Computed values

| Compound | Space group | Case | Theory | Remark | Substitution energy [eV] |
|---|---|---|---|---|---|
| SrAg2GeS3Se | #1 | P dopant on a S site (PS) (site 3 of 3), substituted fraction x = 1/12 | DFT-PBEsol | - | 1.26 |
| Y4PtGa12 | #229 | Sn dopant on a Ga site (SnGa) (12-fold site), substituted fraction x = 1/24 | r2SCAN+SOC | doubtful: it includes the strain energy of another functional's geometry | 0.71 |
| Ti4Pt3NiGe4 | #160 | Pd dopant on a Ni site (PdNi), substituted fraction x = 1/4 | MACE-MPA-0 (machine-learned potential) | - | -0.06 |
| MgAg2GeS4 | #82 | Sn dopant on a Ge site (SnGe), substituted fraction x = 1/5 | DFT-PBEsol | - | -0.01 |